First-principles data

r²SCAN+U shifted to the HSE06 gap predicts that Mn3NbP4O16 in #1 has a refractive index at long wavelengths of 1.88, an electronic permittivity of 3.54, a refractive index at 589 nm of 2.06, a birefringence at long wavelengths of 0.132, a birefringence at 589 nm of 0.305 and an onset of direct absorption at 1 per μm of 1.76 eV.
r²SCAN predicts that Zn2AgNi in #166 has a unscreened plasma energy of free electrons of 6.91 eV, a least unscreened plasma energy over polarisations of 6.39 eV, a lowest plasmon of 10.60 eV, a plasmonic quality −ε1/ε2 at 633 nm of 0.41, a sunlight absorbed by an opaque piece of 32 % and a daylight through a 10 nm film of 30 %.
r²SCAN + spin-orbit coupling gives C2H6CsNO4S2 in P21/c a valence spin splitting of 0.00 meV, a valence spin splitting coefficient α of 0.00 eV Å, a conduction spin splitting of 0.00 meV and a conduction spin splitting coefficient α of 0.00 eV Å.
r²SCAN gives Ag9CaSr2 in #166 a permittivity at 633 nm (ε1) of -13 and a permittivity at 633 nm (ε2) of 6.1.